DFT results

* Fe<sub>4</sub>Si<sub>2</sub>Zr (space group No. 136), (100)-oriented surface, 6.8 Å film: DFT (PBEsol) magnetic moment 0.65 Bohr magnetons per atom
* Sc<sub>6</sub>Se<sub>5</sub>Sn (space group No. 12): DFT (PBEsol) N(E) within ~0.4 eV of E<sub>F</sub> 0.527 states/eV per atom
* GeH<sub>3</sub>K (space group No. 6): HSE06 hybrid DFT lattice constant a 7.392 Å, unit cell dimension b 4.750 Å, unit-cell edge length c 5.387 Å
* AuCoNa<sub>2</sub>O<sub>4</sub> (space group No. 38), (010)-oriented surface, 5.4 Å film: r2SCAN meta-GGA (remark: not the ground state; doubtful: the gap is so narrow that the bands may be crossed or inverted) calculated energy gap 0.05 eV
* CGe<sub>4</sub>Si (space group No. 119), neutral C vacancy, 30-atom cell: r2SCAN meta-GGA N(E) within ~0.4 eV of E<sub>F</sub> 0.207 states/eV per atom
* CdLi<sub>2</sub>SiTe<sub>4</sub> (space group No. 121): PET-OMAD-S (machine-learned potential) elastic stiffness constant C<sub>44</sub> 10.36 GPa, frequency of the highest optical mode at Γ in the computed cell 373.4 1/cm, polycrystalline Poisson's ratio ν (Hill average) 0.337, polycrystalline P-wave velocity 3.075 km s⁻¹, v<sub>t</sub> (polycrystal) 1.526 km s⁻¹, Debye temperature from elastic constants 164.7 K
* RhRu<sub>3</sub> (space group No. 187), substitutional Co on the Rh site (site 2 of 2), 16.7% Co: PBEsol+DMFT largest long-lived d-shell local moment in the paramagnetic state 0.596 Bohr magnetons, maximum equal-time d-shell moment 1.665 Bohr magnetons
* InTe<sub>4</sub>Y<sub>5</sub> (space group No. 87): DFT (PBEsol) bulk modulus 64 GPa
* CuS2 (space group R-3m), (10-10) surface, 8.4 Å film: r2SCAN meta-GGA (remark: doubtful: the cells may differ in a second way, such as a distortion that only some of them made, so their differences needn't come from the stated change) work function φ 5.49 eV
* AsCoHf (space group No. 62), (001)-oriented surface, 10.7 Å film: r2SCAN meta-GGA ⟨d<sub>NN</sub>⟩ 2.480 Å, film thickness measured between the outermost atomic centers 9.586 Å, separation of the closest pair of atoms 2.322 Å
* Ge<sub>2</sub>Hf<sub>2</sub>PdZn (space group No. 26), substitutional Au on the Zn site, 1 in 4: r2SCAN meta-GGA N(E) within ~0.4 eV of E<sub>F</sub> 0.446 states/eV per atom
* MgZn3Sn2O8 (space group C2/m), neutral Sn vacancy, 28-atom cell: r2SCAN+D3(BJ)-ATM net magnetic moment of the simulation cell (spin only) 4 Bohr magnetons, maximum spin magnetic moment on a single atom 0.796 Bohr magnetons
* Ga<sub>3</sub>In<sub>3</sub>SSe<sub>5</sub>, two-dimensional structure: r2SCAN meta-GGA (remark: doubtful) E<sub>vac</sub> − E<sub>VBM</sub> 6.07 eV
* Cu<sub>4</sub>Pd (space group No. 12), substitutional Ni on the Pd site, 1 in 6: DFT (PBEsol) N(E) within ~0.4 eV of E<sub>F</sub> 0.356 states/eV per atom
* Au<sub>2</sub>CuNi<sub>3</sub>Sn<sub>6</sub> (space group No. 162), neutral Ni antisite on the Au site, 36-atom cell: BEEF-vdW N(E) within ~0.4 eV of E<sub>F</sub> 0.444 states/eV per atom
* Hf<sub>4</sub>PtSe<sub>6</sub>Te<sub>4</sub> (space group No. 156): r2SCAN+rVV10 N(E) within ~0.4 eV of E<sub>F</sub> 0.160 states/eV per atom